O-deficient site (V_O) with added H close to the a-ZrO2/a-Al2O3 interface, 5.4 angstroms inside the ZrO2 (amorphous) from interface 1; HISS (remark: one site in one model; the passivant doesn't stay bonded at the defect; includes a wider rearrangement of the stack; the same calculation in HSE06 missed its lab check); transition level above valence band of amorphous ZrO2 (+3/+1): 3.69 eV